Computed values

Calculations on the reaction O-H* + B2H6 → O-BH2* + BH3* + H2 (with further changes of bonds) on methylated amorphous SiO₂ with 2.8 Si-CH₃/nm² and 1.4 OH/nm² (model of SiOCH) (cell footprint 1.45 nm², gas pressure set to 10 Pa) with transition-state theory on ωB97M-V//r²SCAN+rVV10 (remark: r2SCAN+rVV10 missed its lab check on sticking probabilities; one patch of a glass that a learned potential made; other bonds change too; the slab may have a lower form) yield a log10 of the net rate per site in s⁻¹, ignoring competing reactions (150 °C) of -7.8, a log10 of the net rate per site in s⁻¹, ignoring competing reactions (250 °C) of -6.1, a log10 of the net rate per site in s⁻¹, ignoring competing reactions (350 °C) of -4.9 and a log10 of the net rate per site in s⁻¹, ignoring competing reactions (450 °C) of -4.0.